{"formula": "C16H48Ge4In2P2", "sg": "P-1", "xc": "HSE06+D3", "a-axis lattice constant [Å]": 9.182, "cell length b [Å]": 9.448, "c [Å]": 9.675, "density ρ [g cm⁻³]": 1.825, "average nearest-neighbour interatomic distance [Å]": 1.201}
{"formula": "LaScAl2O6", "sg": "P-3m1", "case": "+1.5% uniaxial strain along [11-20]", "xc": "r2SCAN meta-GGA", "median photon energy of the optical transitions [eV]": 9.616, "E_strain [meV/atom]": 0.946, "tension-positive uniaxial stress [GPa]": 1.842}
{"formula": "ZrGe (zirconium germanide)", "sg": "#194", "xc": "optB88-vdW", "atomic volume [Å³ per atom]": 22}
{"formula": "SnIn2Se4 (tin indium selenide)", "sg": "#160", "case": "ordered R3m structure with 30% unlike-atom pairs", "xc": "rev-vdW-DF2", "formation energy per atom [eV/atom]": -0.5}